Calculated properties

Formula  Case  Theory  Remark  r(O_ads–N_surf) [Å]  r(O_ads–Si_surf) [Å]  z coordinate relative to the highest non-hydrogen atom of the slab without adsorbate [Å]
non-crystalline Si2N2O with 1.7 NH2, 3.4 OH and 3.4 NH terminations per nm²  O atom (bonded to N and Si of the surface) of adsorbed atomic O, coverage 0.85 per nm²  r2SCAN+rVV10  one small patch, and a learned potential made the glass; the surface is metastable, as it has a lower form; a bond of the surface opens  1.49  1.67  -1.5